With WC, we obtain for cubic perovskite KNiF3 a magnetic moment per atom of 0.00 μB per atom.
With DFT (r2SCAN), we obtain for B1 ZnO (ε_biax = -2% in the (110) plane) a calculated lowest direct band-gap energy E_dir of 2.479 eV. In experiments on unstrained ZnO (P63mc), the band gap is 3.3 eV (298 K).